Simulation summary

compound; space group; case; method; remark; result
In2Pd2Co2Zr3Sb; I-4m2; -; BEEF-vdW; the magnetic order is undecided; net magnetization 0.2 μB/atom
Mn3MoTaSi; P63mc; double counting: fixed, bands: r2scan, kelvin: 600; r2SCAN+DMFT at 600 K with a fixed double counting, paramagnetic; -; "paramagnetic DMFT band gap 0.0 eV; maximum persistent local magnetic moment along one axis in the paramagnetic state (DMFT) 0.93 μB; max. local √⟨m_z²⟩ (DMFT) 2.13 μB"
Sc29Ta8Ag38Al5; I-42m; -; r2SCAN meta-GGA; -; E_f -0.2 eV per atom
InMgSiN3; P21; -; r2SCAN meta-GGA; -; net magnetization 0.0 μB/atom
Mn3Ti3O; Fd-3m; -; r2SCAN meta-GGA; -; volume per atom 13 A^3/atom
AuCr2SbO4; P3; -; r2SCAN+U+rVV10; -; E_f -1.7 eV per atom
Sn2OS3; P2/m; -; r2SCAN+rVV10; -; net magnetization 0.0 μB/atom
CuLuO3; P21/c; -; r2SCAN+U; -; B_0 163 GPa
VTa2N5; Pnma; -; r2SCAN meta-GGA; -; E_f -1.1 eV per atom
Ga3MnLa; Pm-3m; -; SCAN; -; volume per atom 20 A^3/atom
LuRu2; P63/mmc; -; r2SCAN meta-GGA; -; "shear modulus μ 47 GPa; Young modulus 130 GPa"
CoMg2O4; P4122; -; HSE06 hybrid DFT; -; theoretical band gap 3.2 eV